According to HSE06 ΔSCF on r2SCAN+rVV10 geometries, a surface O atom (bonded to Si, and to Sn of the adsorbate; 0.4 Å below the adsorbate-free surface's top heavy atom) beside the adsorbed product of the step O-Sn(NMe2)3* + H2O → O-Sn(NMe2)2(OH)* + HNMe2 (earlier: Sn(NMe2)4 binds at O-H and loses NMe2 as HNMe2) on α-cristobalite SiO2(101) with 4.9 single silanols per nm² (coverage 0.61 per nm²) (remark: its lab check passed, but had no case like this; the product may have lower forms) has a core-level O 1s binding energy (from the vacuum level of the adsorbate-free surface, calibrated to one measured line) of 536.92 eV and a core-level O 1s binding-energy shift (relative to the substrate's own line) of -1.03 eV.